rev-vdW-DF2 run on dizirconium silicide (R3̄m) (remark: without LO-TO splitting) finished: highest phonon wavenumber at q = 0 (without LO–TO splitting) = 373 cm^-1